lithium hydrazinium tetrafluoroberyllate (space group #33), S-for-F substitution, Wyckoff 4a, (x, y, z) = (0.2, 0.89, 0.8), μi fixed by the compound's decomposition products
functional: r2SCAN with HSE06 band edges
formation energy with the Fermi level at midgap: 1.70 eV